Computed values

Formula, Space group, Theory, Directionally averaged hole effective mass (harmonic mean) [m₀], Voigt–Reuss–Hill shear modulus [GPa], Hill Young's modulus EH [GPa], VRH Poisson's ratio
monoclinic Al₄Te₂SeS, No. 6, PBE+D3(BJ), 0.542, 15.84, 40.00, 0.263